DFT results

## triclinic cupric tungstate
DFT-HSE06 results
computed direct band gap: 3.67 eV

## Cd6Ga7Nb3O24 [R-3c]
DFT-HSE06 results
computed direct band gap: 3.56 eV

## MgMnSeS [Pna21]
DFT-HSE06 results
computed direct band gap: 3.82 eV

## CsBiTa2O7 [Pmc21]
DFT-HSE06 results
computed direct band gap: 4.79 eV
computed electronic band gap E_g with SOC included: 4.65 eV
ρ: 7.80 g/cm³
energy above the convex hull of competing phases: 20 meV/atom